Calculated properties

[DD-PBE0 on HSE06 geometries] B4 ZnO, substitutional Cu impurity at the Zn site complexed with a substitutional N impurity at the O site, charge -1, spin 1/2, about C3v symmetry, nucleus: Zn with 1 N at 1.92 Å and 3 O at 2.01 to 2.03 Å, 3.09 Å from the atom with the most spin, mean of 3 alike: quadrupole coupling constant of ⁶⁷Zn = -24.4 MHz, ∫(ρ↑ − ρ↓) dV over the atom's Voronoi cell = 0.007 electrons